Formula	Symmetry	Case	Functional	Remark	Result
RaSe₂	C2/c, #15	constrained to the RaS₂ lattice	AM05	-	computed band gap 0.56 eV
InIrFeHf	F4̄3m, #216	-1.2% isotropic strain within the (110) plane	r2SCAN	-	calculated density 14.32 g/cm^3; mean nearest-neighbour distance 2.711 angstrom; shortest center-to-vertex distance in the Fe coordination polyhedron 2.709 angstrom; longest Fe–X distance (X = first-shell neighbor) 2.755 angstrom; perpendicular strain ε⊥ along the (110) normal 0.838 %
BiSbS₂Te	Cm, #8	-	r²SCAN0	-	computed band gap 1.38 eV
InTlYCsI₆	R3, #146	-	LDA	doubtful: it includes the strain energy of another functional's geometry	formation energy -1.32 eV atom⁻¹
AlPtRuMn	F4̄3m, #216	-	HSE06	-	cell volume per atom 14.0 Å³ per atom
Y₃AsBi₂	P3̄m1, #164	-	PBEsol	-	C33 100.4 GPa; C44 56.41 GPa; Poisson's ratio νH in the Hill approximation 0.263; speed of sound (longitudinal, polycrystalline) 3.937 km/s; speed of sound (shear waves, polycrystal) 2.233 km/s; Debye characteristic temperature from elastic data 243.5 K
WLuBa₂O₆	C2/m, #12	-	HISS	doubtful: the cells may be in different spin or electronic states, so their differences needn't come from the stated change	near-Fermi-level density of states (DOS, window half-width ≈ 0.2 eV) 0.260 states/eV per atom
CuLaBaS₂Se	Cmcm, #63	-	DD-PBE0	-	computed band gap 2.36 eV
GaAl2As3	I-4m2	at 3 GPa	vdW-DF2	-	cell volume per atom 24.0 Å³ per atom
K2TeBr4I2	I4/m	-1.5% biaxial strain in the (001) plane	PBEsol	-	lowest optical phonon frequency at Γ (imaginary shown as negative) 19.14 cm^-1; direction-averaged optical dielectric constant 4.818; n∞ (orientational average) 2.195; refractive index difference ne − no 0.193
SnCdAu₂Te₄	I4̄2m, #121	-	r2SCAN	without LO-TO splitting	top zone-centre optical mode 174 cm^-1
In2Ga2AlAs5	I-4m2	+0.8% biaxial strain in the (001) plane	PBEsol	without LO-TO splitting	top zone-centre optical mode 353 cm^-1
AlTi₆SiC₄	P6̄m2, #187	-	vdW-DF2	-	formation energy -0.81 eV atom⁻¹
NiLa₂Ge₃	Pmm2, #25	-	HSE06	-	formation energy -0.87 eV atom⁻¹
Ta₂AgLiO₆	R3, #146	-	OFR2	doubtful	hole effective mass (harmonic mean over directions) 1.912 m₀
Nb₅TaZrHfS₁₂	P1, #1	-	r2SCAN	-	max. Γ phonon freq. (computed cell) 422.4 cm^-1; mixing enthalpy with respect to P1 Zr₂TaNb₅S₁₂ and P1 Hf₂TaNb₅S₁₂ 0.199 meV/atom
GaBrI₂	C2/m, #12	-	OFR2	doubtful: it includes the strain energy of another functional's geometry	formation energy -0.82 eV atom⁻¹
SnIn	P4/mmm, #123	-2% [100] uniaxial strain	LDA	doubtful: the k-mesh, or the interpolation on it, may be too coarse	energy difference ΔE with respect to the unstrained lattice 2.593 meV/atom; uniaxial stress σ (positive in tension) -1.761 GPa
InTlBr₂Cl	P1, #1	-	r2SCAN	-	cell volume per atom 35.0 Å³ per atom
Sc₆SiGeC₂	Fm3̄m, #225	-	PBEsol	-	cell volume per atom 16.9 Å³ per atom
Cd₂Hg₂MgS₅	Imm2, #44	-	HSE06	-	calculated density 5.367 g/cm^3; mean nearest-neighbour distance 2.525 angstrom; unit cell dimension a 4.147 angstrom; unit-cell edge length b 4.149 angstrom; c 29.16 angstrom; mean bond length between the Cd site and its 4 nearest neighbours 2.547 angstrom
TaLaSr₂O₆	R3̄, #148	-	PBEsol	-	C33 183.9 GPa; C44 39.96 GPa; Poisson's ratio νH in the Hill approximation 0.330; speed of sound (longitudinal, polycrystalline) 5.425 km/s; speed of sound (shear waves, polycrystal) 2.730 km/s; Debye characteristic temperature from elastic data 369.6 K
Au₂RhLa	I4/mmm, #139	-	r²SCAN+SOC	-	near-Fermi-level density of states (DOS, window half-width ≈ 0.2 eV) 0.198 states/eV per atom; average Fermi velocity 6.341 10⁵ m/s
Sc6N3S2O	C2/m	-	HSE06	-	cell volume per atom 13.2 Å³ per atom
TaNbSi3C5	P3m1	at 1.5 GPa	HISS+SOC	-	cell volume per atom 11.6 Å³ per atom
Ge2MnTe4	C2/m	-	r2SCAN	-	near-Fermi-level density of states (DOS, window half-width ≈ 0.4 eV) 0.405 states/eV per atom; near-EF spin polarization 12.85 %; max. Γ phonon freq. (computed cell) 217.3 cm^-1; maximum site-projected spin moment 4.131 μ_B
RuCaBa₂O₆	I4/m, #87	-	PBEsol	not the ground state	unit cell dimension a 5.845 angstrom; c 8.310 angstrom; calculated density 5.986 g/cm^3; mean nearest-neighbour distance 2.121 angstrom
V₂SSe₂Te	P3m1, #156	-	LDA	-	net magnetic moment μ 0.00 μ_B/atom
Ga₅N₃Sb₂	R3m, #160	-	AM05	-	near-Fermi-level density of states (DOS, window half-width ≈ 0.2 eV) 0.234 states/eV per atom
Bi₂CaLi₄	R3̄m, #166	-	PET-OMat-S+D3(BJ) (machine-learned potential)	-	cell volume per atom 21.7 Å³ per atom
GaHg₂CuTeS₃	P1, #1	-	PET-OMat-S (machine-learned potential)	-	B0 52 GPa
CuPt-type Ga₂AsSb	-	+1.5% isotropic strain within the (0001) plane	r2SCAN	-	perpendicular strain ε⊥ along the (0001) normal -0.636 %